HSE06 hybrid DFT predicts that a BeTl₂GeTe₄(001) slab [I-42m] (6.5 Å film) has an E_surf of 0.44 J/m2.